Computed values

1. hexagonal AgBaSb (0001) (space group P63/mmc): DFT-r2SCAN surface formation energy 0.74 J m⁻²
2. trigonal CdI (space group P-3m1): DFT-r2SCAN electronic contribution to the dielectric constant from r2SCAN 5.02